Calculated properties

Compound & Method & Remark & Result \\
\hline
hexagonal Ti₂AlC(0001)/orthorhombic BaCu₂Se₂(100) stack & r2SCAN+rVV10 & this method failed a lab check: work of separation & work of separation 3.34 J/m² \\
cubic PtAl(110)/γ′-Cu₃Al(100) stack & r2SCAN+rVV10 & - & work of separation 3.03 J/m²; shortest distance across 2.35 Å; contact potential -0.04 eV \\
B-terminated HfB₂(0001) (aluminium diboride structure) with a CuAu(101) overlayer & r2SCAN+rVV10 & - & work of separation 3.22 J/m²; work of adhesion (at most twice the metal's surface energy) 2.81 J/m²; contact angle 0 degrees; spacing 1.98 Å \\
cubic GaAs(111)B/orthorhombic RuGa₂(001) stack & r2SCAN+rVV10 & - & work of separation 1.55 J/m²; shortest distance across 2.39 Å; interface dipole -0.11 eV \\